Simulation summary

Compound & Space group & experiment & Theory & Result \\
\hline
cubic perovskite CsCaCl3 & Pm-3m & density 2.9 g/cm³ & PBE & mass density 2.84 g/cm³; signed distance to the hull of all other phases (positive above) -15 meV per atom; cohesive energy Ec 3.71 eV per atom \\
CaPd3Si2 & P6/mmm, no. 191 & - & r2SCAN & mass density 6.76 g/cm³; cohesive energy Ec 4.70 eV per atom; N(EF) 0.451 per eV per atom \\
Mn4FeAl3 & I4/mmm, no. 139 & - & r2SCAN & mass density 5.63 g/cm³; signed distance to the hull of all other phases (positive above) 34 meV per atom; cohesive energy Ec 3.76 eV per atom; N(EF) 0.59 per eV per atom \\
Ca2Ni4Zn13 & R3m, no. 160 & - & r2SCAN & mass density 6.90 g/cm³; signed distance to the hull of all other phases (positive above) 14 meV per atom; cohesive energy Ec 2.48 eV per atom; N(EF) 0.42 per eV per atom \\
Li2NiMnO4 & P1, no. 1 & - & r2SCAN+U & mass density 4.69 g/cm³ \\
KCuS & Cmcm, no. 63 & - & r2SCAN+rVV10 & mass density 3.09 g/cm³; signed distance to the hull of all other phases (positive above) 36 meV per atom; cohesive energy Ec 3.53 eV per atom \\
BiVI5Br & Cc, no. 9 & - & r2SCAN+rVV10 & mass density 5.33 g/cm³; signed distance to the hull of all other phases (positive above) 31 meV per atom; cohesive energy Ec 2.68 eV per atom \\
BiAsO4 & I4_1/amd, no. 141 & BiAsO4 (rooseveltite, monazite type, P21/c): density 7.21 g/cm³ (from X-ray cell) & r2SCAN & mass density 6.76 g/cm³; cohesive energy Ec 4.17 eV per atom \\
Li2MnAgP2 & P4/nmm, no. 129 & - & r2SCAN & mass density 3.88 g/cm³; signed distance to the hull of all other phases (positive above) 112 meV per atom; cohesive energy Ec 3.14 eV per atom; N(EF) 0.32 per eV per atom \\
Ba5Te4S & R-3m & - & PBE & mass density 4.90 g/cm³; signed distance to the hull of all other phases (positive above) 20 meV per atom; cohesive energy Ec 4.08 eV per atom \\
K2Mo4O11 & R-3c & - & r2SCAN & mass density 5.19 g/cm³; signed distance to the hull of all other phases (positive above) 102 meV per atom; cohesive energy Ec 5.36 eV per atom; N(EF) 0.22 per eV per atom \\
Rh2CdIn & Fm-3m, no. 225 & - & r2SCAN & mass density 11.03 g/cm³; signed distance to the hull of all other phases (positive above) -20 meV per atom; cohesive energy Ec 3.96 eV per atom; N(EF) 0.37 per eV per atom \\